Computed values

formula, symmetry, theory, F_vib(50 K) [meV atom⁻¹], F_vib(100 K) [meV atom⁻¹], F_vib(200 K) [meV atom⁻¹], F_vib(298 K) [meV atom⁻¹], F_vib(600 K) [meV atom⁻¹], F_vib(1000 K) [meV atom⁻¹]
GaAlTe2, P-6m2, r2SCAN+rVV10, 28, 23, -1, -36, -184, -441
CdV2(P2O7)2, P-1, r2SCAN+U, 94, 92, 85, 71, -2, -149
ZnS, P63mc, r2SCAN meta-GGA, 39, 36, 20, -6, -126, -344
LiGaV4O8, I-4, r2SCAN+U, 74, 74, 68, 56, -16, -165
CoGe(BO3)2, R-3, r2SCAN+U, 105, 104, 100, 90, 31, -98
GeAs4Se8, F-43m, r2SCAN+rVV10, 24, 18, -8, -44, -200, -466
NbOBr3, P-421m, r2SCAN+rVV10, 35, 29, 7, -26, -169, -417
AlVW2O8, P2/c, r2SCAN+U, 76, 75, 69, 56, -18, -170
Ti2WO6, C2/m, r2SCAN+U, 70, 69, 62, 48, -30, -189
SrCrF5, C2/c, r2SCAN+U, 50, 48, 34, 12, -96, -296
CaPtSb, Pnma, r2SCAN meta-GGA, 23, 17, -7, -43, -197, -462
In2Ga4O9, P-3c1, r2SCAN meta-GGA, 67, 66, 58, 43, -39, -204
Cu2ScCrO4, P-3m1, r2SCAN+U, 66, 64, 54, 37, -52, -225
La3MnAlS7, P63, r2SCAN meta-GGA, 36, 33, 16, -12, -137, -363
HoAlO3, Pnma, r2SCAN meta-GGA, 75, 73, 66, 53, -23, -178
AlCr2VO6, R3, r2SCAN+U, 80, 80, 76, 65, 0.0, -140